Simulation summary

1. Ni₃K₂Cs₂F₁₀ (I4/mmm): r²SCAN+rVV10 surface energy weighted by Wulff facet area fractions 0.36 J/m², area fraction of the dominant facet family in the Wulff shape 62 %, flatness of the equilibrium crystal shape 3.11, elongation of the Wulff polyhedron 1, particle sphericity from the Wulff construction 0.72, E_f of a 5 nm nanoparticle -2.644 eV per atom
2. palladium dioxide (C2/m): r²SCAN+rVV10 surface energy weighted by Wulff facet area fractions 1.09 J/m², area fraction of the dominant facet family in the Wulff shape 35 %, flatness of the equilibrium crystal shape 3.13, elongation of the Wulff polyhedron 1.17, particle sphericity from the Wulff construction 0.71, E_f of a 5 nm nanoparticle -0.353 eV per atom
3. KNi2Al2SbSi2O12 (C2): r²SCAN+U surface energy weighted by Wulff facet area fractions 0.57 J/m², area fraction of the dominant facet family in the Wulff shape 75 %
4. Pd17Se2 (Amm2): r²SCAN (remark: with most of the surface rearranged) surface energy weighted by Wulff facet area fractions 0.76 J/m², area fraction of the dominant facet family in the Wulff shape 56 %, flatness of the equilibrium crystal shape 3.12, elongation of the Wulff polyhedron 1.03, particle sphericity from the Wulff construction 0.75, E_f of a 5 nm nanoparticle 0.067 eV per atom
5. NiLaSi (I4₁md): r²SCAN surface energy weighted by Wulff facet area fractions 1.19 J/m², flatness of the equilibrium crystal shape 1, elongation of the Wulff polyhedron 1.1, particle sphericity from the Wulff construction 0.94, E_f of a 5 nm nanoparticle -0.541 eV per atom
6. 2H-silver: r²SCAN+rVV10 surface energy weighted by Wulff facet area fractions 1.26 J/m², area fraction of the dominant facet family in the Wulff shape 31 %, flatness of the equilibrium crystal shape 1, elongation of the Wulff polyhedron 1.02, particle sphericity from the Wulff construction 0.97, E_f of a 5 nm nanoparticle 0.171 eV per atom [observed: Ag (Fm-3m): mean surface energy = 1.14 J/m² (crystal-vapour)]
7. ZrThAs₂ (R3̄m): r²SCAN surface energy weighted by Wulff facet area fractions 0.80 J/m², area fraction of the dominant facet family in the Wulff shape 100 %, flatness of the equilibrium crystal shape 1.01, elongation of the Wulff polyhedron 1, particle sphericity from the Wulff construction 0.81, E_f of a 5 nm nanoparticle -1.251 eV per atom
8. Ta₇Se₄S₉ (R3): r²SCAN+rVV10 (remark: with most of the surface rearranged) surface energy weighted by Wulff facet area fractions 0.75 J/m², area fraction of the dominant facet family in the Wulff shape 38 %, flatness of the equilibrium crystal shape 2.53, elongation of the Wulff polyhedron 1, E_f of a 5 nm nanoparticle -1.021 eV per atom
9. Na2Zn7Sn2As8 (P42/nmc): r²SCAN+rVV10 surface energy weighted by Wulff facet area fractions 0.59 J/m², area fraction of the dominant facet family in the Wulff shape 43 %, flatness of the equilibrium crystal shape 2.08, elongation of the Wulff polyhedron 1, particle sphericity from the Wulff construction 0.83, E_f of a 5 nm nanoparticle -0.199 eV per atom
10. Ti2WAl (Fm-3m): r²SCAN surface energy weighted by Wulff facet area fractions 2.46 J/m², area fraction of the dominant facet family in the Wulff shape 43 %, flatness of the equilibrium crystal shape 1, elongation of the Wulff polyhedron 1, particle sphericity from the Wulff construction 0.98, E_f of a 5 nm nanoparticle 0.027 eV per atom
11. BiTlCs₂S₃ (P1̄): r²SCAN+rVV10 surface energy weighted by Wulff facet area fractions 0.24 J/m², area fraction of the dominant facet family in the Wulff shape 16 %, flatness of the equilibrium crystal shape 1.34, elongation of the Wulff polyhedron 1.07, particle sphericity from the Wulff construction 0.92, E_f of a 5 nm nanoparticle -0.805 eV per atom
12. hafnium (Amm2): r²SCAN surface energy weighted by Wulff facet area fractions 1.68 J/m², area fraction of the dominant facet family in the Wulff shape 33 %, flatness of the equilibrium crystal shape 1.43, elongation of the Wulff polyhedron 1.04, particle sphericity from the Wulff construction 0.90, E_f of a 5 nm nanoparticle 0.416 eV per atom